- BaZnSbF in P4/nmm: PBE E_form -1.8 eV per atom
- Cs3NiO2(O2)2 in P-1, triclinic: r2SCAN+U calculated minimum direct band gap 0.68 eV